Simulation summary

thermal ALD of RhAl on Al/Rh-terminated RhAl(110) from [RhCl(PF3)2]2, then AlI3, then H2, doses: 10 Pa for 2 s then 100 Pa for 10 s then 100 Pa for 10 s, with 5 s purges
functional: a mean-field microkinetic model on RPBE//rev-vdW-DF2 (worse than guessing on published processes)
remark: this model missed its lab check; growth from the precursor alone may be false; unlimited, CVD-like growth from an endless supply of gas; the amount may depend on the film's assumed reach
net Al growth per cycle at 400 °C: 31 atoms/nm²
net Rh growth per cycle at 400 °C: 31 atoms/nm²

AgMo6Se8 [R-3], r2SCAN structure
functional: HSE06 + Boltzmann transport with a constant relaxation time
remark: the same calculation in r2SCAN missed its lab check on Hall coefficients for a constant mean free path
low-field ordinary Hall constant at 295 K for a field applied along the a direction (positive if hole-like): 4.53 ×10⁻¹⁰ m³/C
low-field ordinary Hall coeff. (295 K, B ∥ c, n-type negative): 7.72 ×10⁻¹⁰ m³/C
ordinary ⟨RH⟩ (295 K, B → 0, orientation average): 5.59 ×10⁻¹⁰ m³/C

InGaZnO4 (amorphous, low density, 5.53 g/cm³), Zn atom (bonded to 5 O; 3.92 Å from the defect) at an O vacancy (charge 0; the missing O was bonded to 1 In, 2 Ga and 1 Zn; nearest metals Zn at 1.5 Å, Ga at 1.7 Å, Ga at 2.3 Å, In at 2.4 Å and Ga at 3.7 Å)
functional: LAK on r2SCAN geometries
remark: such values missed their lab check; a learned potential made the glass
zinc-67 quadrupolar coupling C_Q: 31.1 MHz

amorphous oxide with a metal composition of In:Ga:Zn = 2:1:2, H atom (of a hydroxyl; nearest O at 0.990 and 1.74 Å; its O has Zn at 2.03 Å (which has 5 O), In at 2.10 Å (5 O), Zn at 2.32 Å (6 O)) at an O vacancy holding two H (charge +2; as one H on metal and a hydroxyl; the missing O was bonded to 3 In and 1 Ga; nearest metals Ga at 1.8 Å, In at 2.3 Å, In at 2.5 Å, In at 2.5 Å and Ga at 3.6 Å)
functional: LAK on r2SCAN geometries
remark: such values missed their lab check, which had only other elements; a learned potential made the glass
²H C_Q: 0.213 MHz
η (EFG): 0.05

interstitial H in amorphous Ga-Zn-O with an Ga/Zn atomic ratio of 1/5, 150-atom supercell, sample 7, EF at the CBM, referenced to ½H2
functional: r²SCAN
remark: a learned potential made the glass; the activation energy is too high, to judge by measurements
formation energy of the most stable site plus percolation barrier for migration, charge +1: 0.19 eV

unsupported (100) nanosheet comprising 6 cationic layers of orthorhombic Pca21-HfO2, polar axis ∥ c, double-sided HCl adsorption at 1 per 25 Å² per face
functional: LDA on r2SCAN+rVV10 geometries
remark: not checked against measurements
surface energy γ (mean of both faces, relative to the crystal and free HCl at 0 K): 0.6 J/m²
relative energy ΔE taking the bulk m-phase (P21/c) and isolated HCl at 0 K as zero: 195.6 meV per cation
bulk energy of the parent phase with respect to monoclinic P21/c bulk: 48.6 meV per cation
average adsorption energy E_ads per HCl molecule, referenced to the clean slab (negative if favourable): -2.133 eV

gas-phase dissociative ionization e⁻ + GaCl2(OMe) → GaCl2 + OCH3⁺ (rearranged) + 2 e⁻
functional: CCSD(T)//ωB97X-D3(BJ)
remark: not checked against measurements
thermochemical onset at 0 K: 10.95 eV

layer of F(ads) on N-terminated ε-TaN(10-11), in-plane cell area 1.12 nm²
functional: rev-vdW-DF2
remark: the surface itself rearranges; at best metastable in rev-vdW-DF2; lies above a mixture of thinner and denser layers in rev-vdW-DF2; may be far too high, as forms that rebuild the surface were set aside
work function Φ at 18.8 nm⁻²: 6.63 eV
mean Bader charge per adsorbate at 18.8 per nm²: -0.62 e

hydroxylated monoclinic ZrO2(-111), with 4.5 bridging OH per nm², surface Zr atom (bonded to 6 O, and to O of the adsorbate; 1.6 Å below the adsorbate-free surface's top heavy atom) beside reacted tBuCOOH (split into C5H9O2 (on Zr) and H (on O)), coverage 0.75 per nm²
functional: PBEsol ΔSCF on r2SCAN+rVV10 geometries
remark: its lab check passed, but had no case like this; other products may be lower; less sure for a transition metal in a compound
Zr 3d5/2 relative binding energy (substrate line set to zero): -0.02 eV

gas-phase reaction e + TaBr → Ta⁺ + Br + 2e
functional: ωB97M-V//ωB97X-D3(BJ)
remark: not checked against measurements; a ground state's spin is unsure; an atom's spin-orbit lowering may be too small
thermochemical onset at 0 K: 11.20 eV

gas-phase dissociative electron attachment e⁻ + n-C3F7 → C2F5⁻ + CF2, parent molecule: heptafluoropropyl radical
functional: PBE0-D3(BJ)//ωB97X-D3(BJ)
remark: not checked against measurements
thermochemical onset at 0 K: 0.80 eV

the reaction CCHCHCHCC* → CCHCCHCC* + H* on Ru(10-15)
functional: optB88-vdW//rev-vdW-DF2
remark: not checked against measurements
energy change of the surface reaction, each species adsorbed on its own: 0.65 eV